DFT results

ZnNiZrO₅ (#19) was studied in r2SCAN+U, where its density equals 5.84 g/cm³ and its energy above competing phases equals 87 meV/atom.
Zr2SnSe5 (Cm) was studied in r2SCAN+rVV10, where its shear modulus equals 18 GPa and its Young's modulus equals 44 GPa.
Within r2SCAN+U, MnTcO3 (C2/c) is found to have a shear modulus of 61 GPa and a Young's modulus of 163 GPa.
Within DFT-r2SCAN, Ba₃YInSb₄ (#2) is found to have a volume of 38.6 Å³ per atom.
Within r2SCAN+rVV10, BiSbF (P1) is found to have a density of 7.93 g/cm³, an energy above competing phases of 40 meV/atom, a cohesive energy of 3.23 eV/atom and a states at Fermi level of 0.09 per eV per atom.
SrMo₂O₄ (#2) was studied in DFT-r2SCAN, where its density equals 6.31 g/cm³, its energy above competing phases equals 51 meV/atom and its cohesive energy equals 5.81 eV/atom.
Within r2SCAN+rVV10, FeVS₂ (#15) is found to have an energy of formation of -0.90 eV per atom.
TaFeAl2 (Pmm2) was studied in DFT-r2SCAN, where its volume equals 14.3 Å³ per atom.
Pd₇B₃(101̄0) (#186) was studied in DFT-r2SCAN, where its work function equals 4.65 eV.
Within DFT-r2SCAN, CaC₂(101̄4) (#166) is found to have a work function of 2.38 eV.
Within DFT-r2SCAN, ordered Mn₄In₀.₅Ga₀.₅ (#139) is found to have a net moment of 0.02 μB per atom.
Within r2SCAN+U, BiMnO3 (R3) is found to have a bulk modulus of 113 GPa.